DFT results

With PBEsol, we obtain for tetragonal La3Ge (space group I4/mmm) an electronic density of states near the Fermi level (within about 0.2 eV) of 1.180 states/eV per atom, a Fermi velocity averaged over the Fermi surface of 4.193 10⁵ m/s, a GH of 14.73 GPa, a Young's modulus E in the Hill approximation of 40.12 GPa, a C11 of 67.16 GPa and a C12 of 65.23 GPa.